DFT results

CH3CH + O → CH3C + OH reaction with all species adsorbed on Rh(111) / rev-vdW-DF2 (remark: not checked against measurements) / reaction energy (each species adsorbed separately): -0.50 eV
amorphous In-Ga oxide (In:Ga = 1:5), Ga atom (neighbours O at 1.80, 1.83, 1.85 and 1.86 Å; nearest metal Ga at 2.80 Å; 2.16 Å from the defect) at an O vacancy (charge +2; the missing O was bonded to 4 Ga; nearest metals Ga at 2.2 Å, Ga at 2.2 Å, Ga at 2.5 Å, Ga at 2.7 Å and Ga at 3.5 Å) / LAK on r2SCAN geometries (remark: such values missed their lab check; a learned potential made the glass) / quadrupole coupling C_Q of ⁷¹Ga: -16.9 MHz / field-gradient asymmetry η: 0.54
amorphous indium gallium zinc oxide with an atomic ratio of In:Ga:Zn = 4:1:1, O atom (bonded to 2 In and 1 Ga; 3.69 Å from the defect) at interstitial H (charge +1; as a hydroxyl; nearest metals Zn at 2.4 Å, In at 2.5 Å, In at 2.6 Å, In at 2.7 Å and In at 2.7 Å) / LAK on r2SCAN geometries (remark: such values missed their lab check; a learned potential made the glass) / quadrupole coupling C_Q of ¹⁷O: 4.58 MHz
MeOH adsorbed on a free monolayer of WS2, intact molecule, surface coverage 0.72 nm^-2 / ωB97M-V//r2SCAN+rVV10 (remark: not checked against measurements) / adsorption energy (negative if bound): -0.26 eV
rhombohedral Al2O3 in R-3c, cleavage fracture along a (01-12) sheet of H_i defects, corundum phase, H areal density 8.2 nm⁻² or 2 per in-plane primitive cell, neutral supercell, cut across a 1.35 Å interlayer spacing, O termination on both sides / PBEsol on rescaled r2SCAN geometries (remark: not checked against measurements) / change in the rigid work of separation per H atom (from the pure crystal's): -0.78 eV / peak traction (in rigid separation, estimated at r2SCAN's peak opening): 31.8 GPa / relative change in the peak traction (from the pure crystal's, estimated at r2SCAN's peak opening): -20.7 %
4H-SiC (P63mc) with Sn on 6.25% of the C sites (3.0×10²¹ cm⁻³), periodic array of neutral dopants, site beside 4 Si (hexagonal), at the undoped r2SCAN lattice, site symmetry 3m, no spin-orbit coupling / HSE06 on r2SCAN geometries (remark: not checked against measurements; another form is close in energy, and other methods may prefer it; the doped cell is a semimetal) / calculated mean energy of the lowest impurity band in the gap (above the valence band edge): 0.09 eV / calculated bottom of the lowest impurity band in the gap (above the valence band edge): -0.27 eV / calculated top of the lowest impurity band in the gap (above the valence band edge): 0.44 eV / filling of the lowest impurity band in the gap: 100 % / share on Sn of the lowest impurity band in the gap: 19 % / share on Sn's neighbors of the lowest impurity band in the gap: 24 %
amorphous In-Ga-Zn oxide (In:Ga:Zn = 3:1:2), O atom (bonded to 2 In and 1 Ga; to 1 In, 1 Ga and 1 Zn without the defect; 3.71 Å from the defect) at interstitial H (charge +1; as a hydroxyl; nearest metals Zn at 2.4 Å, In at 2.5 Å, Ga at 2.6 Å, Ga at 2.9 Å and In at 2.9 Å) / r2SCAN (remark: not checked against measurements; a learned potential made the glass; includes a lasting rearrangement of the glass; without the cell's charged background, about 0.2 eV higher per unit of positive charge; with the core hole its sign may differ) / initial-state O 1s binding-energy shift (relative to its element's mean in the defect-free film): -0.19 eV / initial-state O 1s binding-energy shift (relative to the same atom without the defect): 0.10 eV
amorphous Ta2O5 with 4.7 OH per nm², reaction MoCl5 → MoCl4* + Cl* (with one of the surface's O pulled off it and onto the Mo in the product's settled form), 1.27 nm² cell, gas at 10 Pa / transition-state theory on rev-vdW-DF2//r2SCAN+rVV10 (remark: this method missed its lab check on sticking probabilities; a higher saddle may lie on the way; an upper limit; no saddle was found; one patch of a glass that a learned potential made; other bonds change too; the slab has a lower form) / log10 of the reaction probability per collision (250 °C): 0.0
the gas-phase ion-pair formation e⁻ + BFI → BI⁺ + F⁻ + e⁻ / PBE0-D3(BJ)//ωB97X-D3(BJ) (remark: not checked against measurements) / thermochemical threshold energy at 0 K: 11.64 eV
gaseous (1,5-cyclooctadiene)(ethylcyclopentadienyl)iridium (Ir(EtCp)(cod)), C atom (bonded to 2 H and 2 C; C-C 1.50 to 1.52 Å), in the isolated-molecule limit / r2SCAN on r2SCAN+rVV10 geometries / Bader charge of C (ground state): 0.04 e / Bader charge of C (with the core hole, counting its charge): -1.10 e
hexagonal GaN, vacancy on the Ga sublattice paired with a H interstitial defect, charge 0, spin 1, about Cs symmetry, nucleus: Ga with 4 N at 1.89 to 1.98 Å, 4.7 Å from the atom with the most spin / PBEsol on HSE06 geometries (remark: the isotropic part lacks core polarization) / isotropic ⁶⁹Ga hyperfine coupling a: -15.7 MHz / axial ⁶⁹Ga hyperfine coupling b (A∥ = a + 2b): 1.49 MHz
non-polar orthorhombic (Pbcn) Hf0.5Zr0.5O2 with Sc on 6.25% of the cation sites, compensating vacancies on 1.56% of the O sites and uncompensated vacancies on 1.56% of the O sites, stress-free, one quasi-random Hf15Zr15Sc2O62 cell / PBEsol (remark: not checked against measurements; an electronic state is unsure) / shortest edge of the pseudocubic cell: 4.963 Å / middle edge of the pseudocubic cell: 5.194 Å / longest edge of the pseudocubic cell: 5.659 Å
O-transfer step from adsorbed HCOO to the Ru(0001) surface, HCOO* → HCO* + O* / rev-vdW-DF2 (remark: this method missed its lab check) / activation barrier from the adsorbed reactant: 0.90 eV
[SbOF2(OH)3]2- (solvent: water), geometry: octahedral, multiplicity: 1 / ωB97M-V/SMD//B3LYP-D4 with no outer waters / Wiberg bond order from Sb to F: 0.40 / Wiberg bond order from Sb to oxo: 0.93 / lowest Wiberg bond order from Sb to hydroxide: 0.53 / highest Wiberg bond order from Sb to hydroxide: 0.56
one Au atom adsorbed on the (111) face of TiN terminated by NH in place of every atom of the next N plane / r2SCAN+rVV10 (remark: this method missed its lab check on barriers; an idealized termination) / hopping diffusion barrier in the easiest direction: 0.020 eV
non-crystalline In-Zn oxide of metal composition In:Zn = 2:1, 12 O atoms (those within 4 Å of the defect) at an O vacancy (charge +2; the missing O was bonded to 3 In; nearest metals In at 2.2 Å, In at 2.2 Å, In at 2.8 Å, In at 3.3 Å and In at 3.6 Å) / r2SCAN (remark: not checked against measurements; a learned potential made the glass; includes a lasting rearrangement of the glass; without the cell's charged background, about 0.2 eV higher per unit of positive charge) / mean initial-state O 1s binding-energy shift (relative to the same atoms without the defect): 0.17 eV